With r2SCAN, we obtain for the (332) surface of Nb4NiGe in I422, no. 97 (spin-paired calculation) a surface energy of 2.43 J/m².